| compound | space group | method | hole effective mass (harmonic mean over directions) [m0] |
|---|---|---|---|
| orthorhombic CaO₈TeZr₂ | Cmmm, No. 65 | r2SCAN+rVV10 | 2.240 |